## HfO₂ (amorphous, 6.7 surface OH per nm²), surface O atom (bonded to 2 Hf, and to C of the adsorbate; 1.8 Å below the adsorbate-free surface's top heavy atom) beside reacted CH2 (turned into CH3 (with H from the slab, on O)), surface concentration Γ = 0.84 nm⁻²
r²SCAN+rVV10 results
remark: one small patch, and a learned potential made the glass; other products may be lower
shortest bond length O-Hf: 2.19 Å
longest bond length O-Hf: 2.20 Å
bond length O-C (to the adsorbate): 1.43 Å